Computed values

When Mg₅Sc₂Li (space group I4/mmm) is calculated with DFT (r2SCAN), the reflectance at 450 nm is 60 %, the reflectance at 550 nm is 54 %, the reflectance at 633 nm is 59 % and the reflectance at 650 nm is 59 %.
When MoMnF₅ (space group C2/c) is calculated with r2SCAN+U, the Mn local moment is 4.16 μB and the Mo local moment is -1.70 μB.
We ran r2SCAN+rVV10 on LaLiCs₂I₆ (space group P-3m1) and found that its electron band mass is 1.80 m_0.
When NaCl-type BiPu is calculated with r2SCAN+rVV10, the real part of the dielectric constant at a wavelength of 633 nm is 5.5 and the imaginary relative permittivity (2nk) at 633 nm is 13.
We ran hybrid DFT (HSE06) on C₁₅H₁₅O₂RuS (space group P-1) and found that its computed band gap is 3.18 eV.
When Er₂(C₂O₄)(HPO₃)₂·4H₂O (space group P-1) is calculated with r2SCAN shifted to the HSE06 gap, the refractive index at 589 nm in a direction 46° from the b axis is 1.56, the refractive index at 589 nm in a direction 44° from the b axis is 1.62 and the index of refraction at 589 nm for light polarized 34° from the c-axis is 1.67.
We ran hybrid DFT (HSE06) on BiYO₂Se (space group P2₁/m) and found that its computed E_g^dir is 3.32 eV, its bandgap calculated with spin–orbit coupling (SOC) is 2.46 eV and its computed direct gap E_g,dir with spin-orbit coupling included is 2.76 eV.
When Ba3Mn2ScO9 (space group P-3m1) is calculated with r2SCAN+U, the mean atomic volume is 12.8 A^3/atom.
We ran r2SCAN + SOC on Pd₉VMg₂ (space group P4/mmm) and found that its magnetocrystalline anisotropy energy per unit volume is -0.032 MJ/m³ and its magnetic anisotropy energy (MAE) is -0.036 meV per magnetic atom.
When Al₅Au₇ (space group C2/m) is calculated with DFT (r2SCAN) (remark: metallic, and in good metals electrons carry most of the heat), the B/G ratio is 4.18, the v_l is 3.25 km s⁻¹, the transverse speed of sound is 1.39 km s⁻¹, the average sound velocity is 1.57 km s⁻¹, the Debye temperature is 182 K and the theoretical minimum κ_L is 0.51 W/(m K).
When NpBa₂NaO₆ (space group Fm-3m) is calculated with DFT (r2SCAN), the nearest-neighbour bond length d(Np–O) is 2.00 Å, the nearest-neighbour bond length d(Na–O) is 2.27 Å and the nearest-neighbour bond length d(Ba–O) is 3.03 Å.
When PtMnTi₂Sb₂ (space group R3m) is calculated with DFT (r2SCAN), the unscreened Drude plasma frequency ħω_p is 1.69 eV, the smallest principal Drude plasma energy ħω_p is 1.41 eV, the lowest plasmon energy ħω_pl is 16.20 eV, the solar absorptance of an opaque sample is 56 %, the VLT (10 nm film) is 23 % and the width of the hyperbolic frequency range is 0.00 eV.